Within HSE03, manganese beryllium selenide (Mn₃BeSe₄) (P4̄3m, No. 215) (remark: not the ground state) is found to have a calculated E_gap of 1.91 eV.
The (010) surface plane of Fe-Co-Ni compound Fe₃CoNi₆ (P2₁/m, No. 11) (slab thickness = 4.0 Å) was studied in PBEsol, where its net magnetization equals 1.42 Bohr magnetons per atom.
Within HSE06, the (10-10) surface of Sc3IrGa2Al3 (P-62m) (23.0 Å film) is found to have a calculated E_gap of 0.00 eV.
A substitutional Ag impurity at the Cu site (AgCu) in Ca-La-Cu compound Ca₂LaCu (P4mm, No. 99) (1-in-8 replacement) was studied in PBEsol, where its density of states within about 0.4 eV of the Fermi energy equals 1.147 states/eV per atom.
Within PBEsol, TiFeP (P-62m) is found to have a heat of formation of -1.17 eV per atom.
The (110) surface plane of strontium platinum hydride (Sr₂PtH₆) (Cmce, No. 64) (slab thickness = 7.7 Å) was studied in PBEsol, where its electron affinity (EA) equals 1.96 eV.
Within LDA, the (001) surface plane of Zr-In-Sn compound ZrInSn (Cmcm, No. 63) (slab thickness = 6.2 Å) is found to have a WF of 4.22 eV.
A substitutional Ca impurity at the Y site (CaY) in yttrium fluoride (YF₃) (P3̄c1, No. 165) (1-in-6 replacement) was studied in r2SCAN, where its unit-cell parameter a equals 6.809 Å, its cell length c equals 6.964 Å, its doped-site bond distance d_avg, averaged over the 9 nearest neighbours equals 2.418 Å and its volume change per atom equals 1.330 %.
A neutral Mg vacancy (site 3 of 5) in Mg14AgIn (P4/mmm) (32-atom cell) was studied in rVV10, where its density of states within about 0.4 eV of the Fermi energy equals 0.435 states/eV per atom.
Within PET-OMat-S (machine-learned potential), the Cr-Pt-Au compound Cr₃PtAu₄ (Cmmm, No. 65) (remark: not the ground state) is found to have a vt (polycrystal) of 1.758 km/s and a Debye characteristic temperature from elastic data of 230.2 K.
The neutral Ge vacancy (Vac(Ge)) in V₆Ge₂P (P31m, No. 157) (27-atom host supercell) was studied in r2SCAN, where its density of states within about 0.4 eV of the Fermi energy equals 0.711 states/eV per atom.
Within MACE-MPA-0 (machine-learned potential), a neutral Sn-on-Sr antisite defect (SnSr) in Sr-Ir-Sn compound Sr₃Ir₄Sn₄ (I4̄2m, No. 121) (relative to the pure elements, supercell of 33 atoms) is found to have a ΔEf of 1.80 eV.